{"compound": "monoclinic HfO2", "space_group": "P21/c", "system": "Ca on Hf's site next to interstitial H, charge -1, atom: Ca with 1 H at 2.17 Å and 7 O at 2.24 to 2.37 Å, part of the defect", "method": "PBEsol ΔSCF on r2SCAN geometries", "remark": "such values missed their lab check, which had only other elements", "Ca 2p BE shift referenced to the calcium-on-hafnium defect with charge -2 [eV]": 0.39}
{"compound": "monoclinic ZrO2", "space_group": "P21/c", "system": "C on O's site next to Ca on Zr's site, charge -2, on the O site with 3 Zr at 2.05 to 2.16 Å, atom: Ca with 6 O at 2.20 to 2.38 Å, part of the defect", "method": "r2SCAN ΔSCF", "remark": "such values missed their lab check, which had only other elements", "Ca 2p BE shift referenced to the calcium-on-zirconium defect with charge -2 [eV]": 0.28, "Ca 2p initial-state CLS vs. Ca_Zr (q = -2) [eV]": 0.38, "final-state screening term in ΔE_B(Ca 2p) relative to Ca_Zr(q = -2) [eV]": -0.10}
{"compound": "rhombohedral lanthanum aluminium oxide", "system": "Ca-for-La substitution paired with a N-for-O substitution, charge +2, atom: Ca with 1 N at 2.29 Å, 9 O at 2.34 to 2.87 Å and 1 Al at 2.88 Å, part of the defect", "method": "HSE06 ΔSCF on r2SCAN geometries", "remark": "such values missed their lab check, which had only other elements", "Ca 2p BE shift referenced to the calcium-on-lanthanum defect with charge -1 [eV]": -0.58}
{"compound": "alpha-aluminum(III) oxide", "space_group": "R-3c", "system": "Ca-for-Al substitution paired with a Ge-for-Al substitution, charge 0, atom: Ca with 6 O at 2.07 to 2.33 Å, part of the defect", "method": "HSE06 ΔSCF on r2SCAN geometries", "remark": "such values missed their lab check, which had only other elements", "Ca 2p BE shift referenced to the calcium-on-aluminum defect with charge -1 [eV]": 0.59}